Y6P2SbAs3 (space group Cm) by PET-OMat-S (machine-learned potential) -> volume 24.9 Å³ per atom
CoPt3Ni3 (space group Imm2), on the lattice of CoAu3Ni3 by HISS -> density of states within about 0.2 eV of the Fermi level 0.290 states/eV per atom, spin polarisation near the Fermi level -21.63 %, largest spin moment on one atom 2.479 μB
C5H7Br2N5 (space group Pnma) by r2SCAN+D3(BJ)+SOC -> computed band gap 2.67 eV
ordered Cd₀.₆Hg₀.₄Se (space group Imm2) by DFT (PBEsol) -> bulk modulus 52 GPa
Au₄PtSr (space group P6̄m2) by SevenNet-l3i5 (machine-learned potential) (remark: without LO-TO splitting) -> highest zone-center phonon frequency 153 cm⁻¹
Lu2SbBi (space group R-3m) by DFT (r2SCAN) -> density 9.780 g/cm³, mean distance to the nearest neighbour 3.057 Å, lattice constant a 4.338 Å, lattice constant c 21.27 Å, mean distance from the Lu site to its 6 nearest neighbours 3.069 Å
Ta₅TiGe₃ (space group R3), +1.6% biaxial strain in the (0001) plane, other dimensions held by PET-OMat-S (machine-learned potential) -> energy relative to the unstrained cell 8.731 meV/atom, mean in-plane stress, positive in tension 4.756 GPa
ordered In₀.₅Sc₀.₅BN₂ (space group I4̄2m) by DFT (r2SCAN) -> mean electron effective mass 0.61 electron masses
post-perovskite magnesium metagermanate (space group Cmcm), +1% biaxial strain in the (001) plane by DFT-LDA (remark: doubtful) -> hole mass (harmonic mean over directions) 1.667 m_e
Ga₂CuTe₄ (space group P4̄2m) by r2SCAN+SOC -> volume 29.6 Å³ per atom
Ti₂TaCa₃O₉ (space group P3̄m1) by DFT (PBEsol) -> density of states within about 0.4 eV of the Fermi level 0.188 states/eV per atom
Be₂KBO₃F₂ (space group R32), started as C2 by DFT (r2SCAN) -> formation energy -3.07 eV per atom